DFT results

| formula | symmetry | functional | remark | formation energy [eV/atom] |
|---|---|---|---|---|
| Mg3LaSc2 | P4/mmm | SevenNet-l3i5 (machine-learned potential) | doubtful: it relaxed to a cell whose proportions differ from the given one's by over 8% | -0.07 |
| MnFePtPd | Imm2 | HSE06 | doubtful: it relaxed to a cell whose proportions differ from the given one's by over 8% | -0.49 |